DFT results

Task: estimate the PBEsol result for PbZrO<sub>2</sub>Se [#123] (at 7.5 GPa).
Answer: average volume per atom 17.5 Å^3/atom

In experiments on Ni (bcc, Im-3m), the saturation moment per atom is 0.52 μB (film, grown on GaAs(100), thickness up to 3.5 nm).
Q: What does PBE give for body-centered cubic Ni?
A: The magnetic moment per atom is 0.51 μB/atom.

Q: What does SevenNet-0 (machine-learned potential) give for HfTi<sub>2</sub>N<sub>3</sub> [#139] ((100) in-plane biaxial strain of +2.4%, no out-of-plane cell relaxation)?
A: The strain energy is 23.01 meV atom⁻¹ and the avg. in-plane stress (+ = tension) is 14.45 GPa.

Q: What does rev-vdW-DF2 give for Ga<sub>2</sub>B<sub>2</sub>N<sub>3</sub>As [#160] (at 1 GPa)?
A: The unit-cell edge length a is 2.776 angstrom, the unit-cell edge length c is 38.62 angstrom, the mass density is 5.371 g/cm3, the average nearest-neighbor distance is 1.762 angstrom and the average distance from the Ga site to its first coordination shell is 1.892 angstrom.

Q: What does PBEsol give for Fe2SnSi [P-6m2]?
A: The magnetic moment per atom is 0.55 μB/atom.

Q: What does LDA give for InAg<sub>7</sub>S<sub>4</sub> [#12] (remark: without LO-TO splitting)?
A: The highest Γ-point phonon frequency is 406 1/cm.

Q: What does revTPSS give for tetragonal FeTe?
A: The calculated E<sub>gap</sub> is 0.00 eV.

Q: What does PBE+U give for K2La2Mn3O10 [I4/mmm]?
A: The average volume per atom is 12.9 Å^3/atom.

Task: estimate the PBE result for TiWNa2S4 [P3m1] (at 1 GPa) (remark: doubtful).
Answer: magnetic moment per atom 0.09 μB/atom

Q: What does rigid-ion Morse (force field) give for BaSc<sub>2</sub>Si<sub>2</sub>O<sub>8</sub> [#165] (remark: doubtful: it relaxed to a cell whose proportions differ from the given one's by over 8%)?
A: The average volume per atom is 17.0 Å^3/atom.

Experimentally, SiO2 (hexagonal) has a density of 2650 kg/m³ (298 K).
Q: What does PBEsol give for SiO2 [Pbca]?
A: The mass density is 4.093 g/cm3, the average nearest-neighbor distance is 1.762 angstrom, the unit-cell edge length a is 4.695 angstrom, the b is 8.305 angstrom, the unit-cell edge length c is 5.001 angstrom and the mean distance between the silicon site and the 6 closest atoms is 1.782 angstrom.

Task: estimate the PBEsol result for Na2PdGeO4 [P-3m1].
Answer: mass density 4.347 g/cm3, average nearest-neighbor distance 2.092 angstrom, unit-cell edge length a 3.161 angstrom, unit-cell edge length c 12.76 angstrom and mean distance between the palladium site and the 6 closest atoms 2.076 angstrom

Q: What does PBE0 give for AlB<sub>3</sub>N<sub>4</sub> [#187] (at 8 GPa)?
A: The calculated E<sub>gap</sub> is 5.44 eV.

Q: What does mBJ give for CaCrO4 [I41/amd] (+1.5% biaxial strain in the (001) plane, other dimensions held)?
A: The electron band mass is 2.48 m₀.

Task: estimate the LDA result for Al3PAsSb [Imm2].
Answer: mass density 3.650 g/cm3, average nearest-neighbor distance 2.447 angstrom, unit-cell edge length a 4.049 angstrom, b 4.051 angstrom, unit-cell edge length c 17.12 angstrom and mean distance between the aluminum site and the 4 closest atoms 2.480 angstrom

Q: What does r2SCAN give for Al<sub>2</sub>BiAs [#115] (fixed Al<sub>2</sub>SbAs cell)?
A: The average nearest-neighbor distance is 2.528 angstrom and the mean distance between the bismuth site and the 4 closest atoms is 2.659 angstrom.

Task: estimate the r2SCAN result for GeOSe [#129] (fixed ZrOSe cell).
Answer: calculated E<sub>gap</sub> 0.00 eV

Q: What does SevenNet-l3i5 (machine-learned potential) give for Cr<sub>3</sub>InN<sub>4</sub> [#221] (remark: not the ground state; without LO-TO splitting)?
A: The highest Γ-point phonon frequency is 589 1/cm.

Q: What does MS2 give for ZrGeSi<sub>2</sub>O<sub>8</sub> [#12] (at 8 GPa)?
A: The calculated minimum direct band gap is 3.483 eV.

Q: What does PBEsol give for Sn<sub>5</sub>Ge<sub>5</sub>Si<sub>6</sub> [#8]?
A: The average volume per atom is 25.0 Å^3/atom.

Task: estimate the PBEsol result for α-VSO5 [P4/n] (no spin).
Answer: calculated E<sub>gap</sub> 0.00 eV

Q: What does PBE give for B2 CoFe [Pm-3m]?
A: The near-Fermi-level density of states (DOS, window half-width ≈ 0.2 eV) is 0.719 states/eV per atom, the Fermi-surface average of v<sub>F</sub> is 3.431 10⁵ m/s, the DOS spin polarization near E<sub>F</sub> is -61.62 %, the isotropic shear modulus μ (Hill approximation) is 92.27 GPa, the Young's modulus (Voigt–Reuss–Hill average) is 238.5 GPa and the elastic stiffness constant C<sub>11</sub> is 265.1 GPa.

Q: What does GFN1-xTB (tight binding) give for Sn<sub>2</sub>SiGe<sub>3</sub> [#156]?
A: The average volume per atom is 26.4 Å^3/atom.

Q: What does PBE give for VNi<sub>4</sub>Ga [#186]?
A: The average volume per atom is 12.0 Å^3/atom.